Calculated properties

With BLYP, we obtain for a nitrogen dopant on a germanium site (N(Ge)) in Si4GeC3 [No. 215] (1/4 substitution) (remark: doubtful: it includes the strain energy of another functional's geometry) a substitution energy E_sub of -3.9 eV. With PET-OMat-S (machine-learned potential), we obtain for Ag substituting for Pd in Co3Pd [Pmm2] (1 in 8) a substitution energy E_sub of 1.1 eV. With PBE, we obtain for an arsenic dopant on a phosphorus site (As(P)) in barium aluminum phosphide (BaAl2P2) [No. 194] (1/12 substitution) a substitution energy E_sub of 0.1 eV. Calculations on a hafnium dopant on a titanium site (Hf(Ti)) (site 2 of 2) in tungsten titanium carbide (WTi3C4) [No. 166] (1/12 substitution) with r²SCAN (remark: doubtful: it includes the strain energy of another functional's geometry) yield a substitution energy E_sub of 0.1 eV. With r²SCAN, we obtain for In substituting for Al (next to 1 As and 3 P) in Al2PAs [R3m] (1 in 14) a substitution energy E_sub of 0.6 eV. Calculations on a barium dopant on a strontium site (Ba(Sr)) in Sr2NiTeO6 [No. 87] (1/6 substitution) with PBEsol (remark: not the ground state; doubtful) yield a substitution energy E_sub of 0.2 eV. Calculations on F substituting for O in Ge2CO2 [I-4m2] (under -0.5% of biaxial strain in the (001) plane (on the ordered crystal's own axes), 1 in 10) with PBE+D3(BJ) yield a substitution energy E_sub of 0.7 eV. Calculations on a boron dopant on a carbon site (B(C)) in orthorhombic W2C (1/8 substitution) with r²SCAN (remark: doubtful: it includes the strain energy of another functional's geometry) yield a substitution energy E_sub of -0.3 eV. With PBE, we obtain for a titanium dopant on a niobium site (Ti(Nb)) (site 2 of 2) in ordered Na0.5Li0.5NbO3 [No. 146] (1/8 substitution) a substitution energy E_sub of 1.8 eV. With PBEsol, we obtain for a nickel dopant on a cobalt site (Ni(Co)) in Be-Mn-Co compound Be2MnCo [No. 225] (1/8 substitution) a substitution energy E_sub of -0.3 eV. With MACE-MPA-0+D3(BJ) (machine-learned potential), we obtain for a phosphorus dopant on a sulfur site (P(S)) (site 1 of 2) in ordered MoS0.5Se1.25Te0.25 [No. 156] (1/6 substitution) a substitution energy E_sub of 1.6 eV. Calculations on As substituting for Se (site 3 of 4) in Hf2ZrS2Se4 [P3m1] (1 in 16) with PBE+D3(BJ) yield a substitution energy E_sub of 2.0 eV.